First-principles data

orthorhombic AlPtSc [Pnma], (001) facet, 15.0 Å slab by r2SCAN → density of electronic states g(E) within roughly 0.2 eV on either side of the Fermi level 0.542 states/eV per atom